Calculated properties

HSE06 on r2SCAN geometries predicts that an O atom (bonded to 3 In and 1 Zn; 2.78 Å from the defect) at an O vacancy holding one H (charge -1; as H on metal; the missing O was bonded to 3 In; nearest metals In at 1.9 Å, In at 2.0 Å, In at 2.2 Å, Zn at 3.0 Å and In at 3.1 Å) in InGaZnO4 (amorphous) (remark: such values missed their lab check; a learned potential made the glass; it may ionize in a larger cell; metals trap two of the electrons, and in HSE06 such forms are almost never as stable as charge +1; the sign means little, as η is near 1) has a nuclear quadrupole coupling constant C_Q of ¹⁷O of -1.96 MHz.